Within r2SCAN meta-GGA, a zirconium-on-titanium substitution (Zr_Ti) in Ti5Si3 (pentatitanium trisilicide) in P6_3/mcm (energetically preferred site among the inequivalent ones) is found to have a magnetic moment on the Zr atom of 0 μB, a defect relaxation volume of 5.9 Å^3, a closest Zr-Si contact of 2.63 angstrom and a closest Zr-Ti contact of 3.17 angstrom.